{"formula": "Mo(110), with half a layer of O in threefold hollows (2×1)", "case": "reaction [C4H9S]* + Hf(NMe2)4 → NMe2* + [C4H9S]Hf(NMe2)3 (Hf(NMe2)4 = tetrakis(dimethylamido)hafnium) at a full inhibitor layer of butanethiol (bound by BuSH → C4H9S* + ½ H2; 5.0 per nm²), 1.82 nm² cell, gas at 10 Pa", "xc": "transition-state theory on optB88-vdW//r2SCAN+rVV10", "remark": "not checked against measurements; from a constrained structure, not a true saddle; the final products' energy is unknown; with estimated vibrations", "lg(r_net / s⁻¹) per site, competing pathways excluded, T = 150 °C": -39.0, "lg(r_net / s⁻¹) per site, competing pathways excluded, T = 250 °C": -33.0, "lg(r_net / s⁻¹) per site, competing pathways excluded, T = 350 °C": -28.9}
{"formula": "bare TiN(100)", "case": "Mo(CO)6 adsorbed on a full inhibitor layer of diethyl sulfide (bound by Et2S → C2H5S* + C2H5*; 2.2 per nm²), 1.78 nm² cell", "xc": "r2SCAN+rVV10", "shortest adsorbate–surface O–Ti distance (O of the adsorbate, Ti of the surface) [Å]": 2.25, "precursor Mo height relative to the top of the undisturbed layer (highest heavy atom) [Å]": 1.1, "net Bader charge on the adsorbed molecule [e]": -0.10}
{"formula": "OH-terminated amorphous SiO2 (4.1 OH nm⁻²)", "case": "reaction O-[C3H9Si]* + Ru(acac)3 → O-Ru(acac)2* + [C3H9Si]acac (Ru(acac)3 = tris(acetylacetonato)ruthenium) at a full inhibitor layer of (dimethylamino)trimethylsilane (bound by SiMe3(NMe2) + H* → SiC3H9* + C2H7N; 2.8 per nm²), less one molecule per cell,, supercell area 1.45 nm², p_gas = 10 Pa", "xc": "transition-state theory on optB88-vdW//r2SCAN+rVV10", "remark": "not checked against measurements; a higher saddle may lie on the way; crowded by its periodic images; one patch of a glass that a learned potential made; the slab has a lower form; with estimated vibrations", "lg(r_net / s⁻¹) per site, competing pathways excluded, T = 150 °C": -30.4, "lg(r_net / s⁻¹) per site, competing pathways excluded, T = 250 °C": -25.5, "lg(r_net / s⁻¹) per site, competing pathways excluded, T = 350 °C": -22.1}
{"formula": "bare C54-phase TiSi2(001)", "case": "H2 adsorbed on a full inhibitor layer of 3-hexyne (bound by hexyne → C6H9* + H*; 2.6 per nm²), lateral cell area: 1.57 nm²", "xc": "rev-vdW-DF2//r2SCAN+rVV10", "remark": "r2SCAN+rVV10 missed its lab check on layers' densities and losses; the slab has a lower form", "adsorption energy for molecular (undissociated) adsorption, negative if favourable [eV]": -0.09}
{"formula": "Ru(0001) (clean surface)", "case": "reaction HfCp2Me2 → C12H15Hf* + H* (by C-H scission; HfCp2Me2 = bis(cyclopentadienyl)dimethylhafnium) at a full inhibitor layer of (dimethylamino)trimethylsilane (bound by SiMe3(NMe2) → SiC5H14N* + ½ H2; 1.9 per nm²), supercell area 1.57 nm², p_gas = 10 Pa", "xc": "transition-state theory on optB88-vdW//r2SCAN+rVV10", "remark": "not checked against measurements; the inhibitors move aside, over an unknown barrier; with estimated vibrations", "Arrhenius E_a of the reaction from the adsorbed state at 250 °C [eV]": 0.42, "log10[k(250 °C)/s⁻¹] for the adsorbed precursor state reacting": 6.5, "log10 of the back-reaction rate constant in s⁻¹ at 250 °C": 4.6, "log10 γ (γ = reaction probability per collision) at 250 °C": -5.1}
{"formula": "amorphous HfO2 (OH density 6.7 nm⁻²) bearing the surface product of Mo(CO)6 → Mo(CO)5* + CO", "case": "reaction Mo(CO)5* + H2 → Mo(CO)4(H2)* + CO, lateral cell area: 1.19 nm²", "xc": "ωB97M-V//r2SCAN+rVV10", "remark": "not checked against measurements; one patch of a glass that a learned potential made; the ligand could probably leave far faster unaided", "activation energy from the adsorbed state [eV]": 1.00, "ΔE_TS (vs. separated reactants) [eV]": 0.87}
{"formula": "amorphous MoO3 surface bearing 4.1 OH groups per square nanometer, a model of the native oxide on Mo metal", "case": "bis(ethylcyclopentadienyl)ruthenium adsorbed on a full inhibitor layer of pyridine (bound by pyridine → C5H4N* + H*; 2.0 per nm²), less one molecule per cell,, lateral cell area: 1.46 nm²", "xc": "rev-vdW-DF2//r2SCAN+rVV10", "remark": "not checked against measurements; one patch of a glass that a learned potential made", "adsorption energy for molecular (undissociated) adsorption, negative if favourable [eV]": -0.83}
{"formula": "Si0.5Ge0.5(100)-(2×1), with one H on each dimer atom", "case": "reaction Ge-H* + HfCp(NMe2)3 → Ge-Hf(C5H5)(NMe2)2* + HNMe2 (HfCp(NMe2)3 = (cyclopentadienyl)tris(dimethylamido)hafnium), 1.22 nm² cell", "xc": "ωB97M-V//r2SCAN+rVV10", "remark": "r2SCAN+rVV10 missed its lab check on barriers; one random arrangement of the alloy", "activation energy from the adsorbed state [eV]": 0.48, "ΔE_TS (vs. separated reactants) [eV]": -0.33}